DFT results

r2SCAN run on HgInPSe [No. 160] finished: bulk modulus K = 59 GPa